compound & symmetry & case & theory & remark & result \\
\hline
YPd3Au4 & I4/mmm & (100) surface, 10.2 Å film & DFT (PBEsol) & - & work function 4.62 eV \\
Ca$_2$NiCuSn$_4$ & Amm2, No. 38 & - & DFT (PBEsol) & - & K$_0$ 63 GPa \\
CaIrGaSn & Cmc2$_1$, No. 36 & - & PET-OMAD-S (machine-learned potential) & - & lowest q = 0 optical phonon frequency ν$_{opt}$ (minus sign if imaginary) 81.48 cm⁻¹ \\
Cs$_2$KI$_3$ & P-3m1, No. 164 & - & HSE12s & - & theoretical E$_g$^dir 4.811 eV; hole effective mass (harmonic mean over directions) 1.493 m_e \\
ordered Hf$_3$In$_{0.75}$Ga$_{0.25}$ & P4/mmm, No. 123 & point defect Nb$_{\mathrm{Hf}}$ (site 1 of 5), 1 of 24 replaced & DFT (r2SCAN) & - & a 4.385 Å; c-axis lattice parameter 17.42 Å; avg. dopant–NN distance (12 neighbors) 3.079 Å; relative change in volume per atom -0.574 % \\
La$_3$UAs$_4$ & Pm-3m, No. 221 & - & SevenNet-0 (machine-learned potential) & - & volume per atom 28.3 Å3/atom \\
Sr$_3$PdSn$_3$Bi$_2$ (10-10) & P-62m, No. 189 & 7.1 Å slab & r²SCAN+SOC & - & work function 2.64 eV \\
V$_8$Ni$_7$Rh & Imm2, No. 44 & - & PET-OMat-S (machine-learned potential) & - & formation energy per atom -0.16 eV per atom \\
sodium tricyanomethanide (NaC$_4$N$_3$) & P-1, No. 2 & point defect B$_{\mathrm{C}}$ (site 2 of 4), B doping level: 12.5% & DFT (r2SCAN) & doubtful: the run may have ended in a false, metastable or unconverged electronic or spin state & M$_{tot}$ per cell 0.333 Bohr magnetons; maximum spin magnetic moment on a single atom 0.054 Bohr magnetons \\
Ti$_2$In$_2$N & R-3m, No. 166 & - & DFT (r2SCAN) & - & DOS near E$_F$ (about ±0.2 eV) 0.534 states/eV per atom \\
Mg$_2$ScPd$_3$ & P4/mmm, No. 123 & point defect V$_{\mathrm{Pd}}^{0}$ (next to 8 Mg and 6 Pd), 48-atom host supercell, chemical potentials taken from the elemental phases & hybrid DFT (HSE06) & doubtful: it includes the strain energy of another functional's geometry & formation energy E$_f$ 1.73 eV \\
Ti$_7$WC$_6$N$_2$ & Pm, No. 6 & - & DFT (r2SCAN) & - & DOS near E$_F$ (about ±0.4 eV) 0.299 states/eV per atom \\